When ordered In₀.₄Ga₀.₄Al₀.₂P (space group Cm, No. 8) is calculated with r2SCAN meta-GGA (remark: doubtful), the electron effective mass m* is 0.13 m_e.

We ran DFT (PBEsol) on the ordered InP₀.₅Sb₀.₅(112̄0) surface (space group R3m, No. 160) (4.4 Å film) and found that its theoretical lowest direct bandgap is 1.623 eV.